Simulation summary

crystal; symmetry; theory; computed band gap [eV]; measured
MgBe₂Se₃; Cmc2₁; HSEsol; 4.28; -
MgAl7; Fm-3m; r2SCAN meta-GGA; 0.00; -
CuGa3As2Te2; P-4m2; HSE06 hybrid DFT; 0.92; -
K₂Ta₄O₁₁; R-3c; r2SCANh; 4.71; -
CrN₂; P6₃/mmc; GW (G₀W₀@r2SCAN); 0.99; -
Mg3(BO3)F3; P63/m; HSE06 hybrid DFT; 7.59; -
ordered Mg₀.₂₅Hg₀.₇₅Se; P-43m; HSE06 hybrid DFT; 0.76; -
AlGeSe₃; P-31m; HSE06 hybrid DFT; 1.96; -
Bi₁₆O₂₅; I-42m; r2SCAN+rVV10; 0.25; -
ZnAuF5; P-1; HSE06 hybrid DFT; 3.84; -
SrSc₂Se₄; Fd-3m; HSE06 hybrid DFT; 2.66; -
monoclinic Sr₂ScSbO₆; -; HSE06 hybrid DFT; 5.71; -
HfS2; P-3m1; HSE06 hybrid DFT; 2.07; band gap 1.9 eV
Ag₂CdSiSeS₃; Pc; HSE06 with spin-orbit coupling; 2.32; -
NaGd2Se3; Immm; HSE06 hybrid DFT; 0.00; -
Mg₅Pd₂; P6₃/mmc; r2SCAN meta-GGA; 0.00; -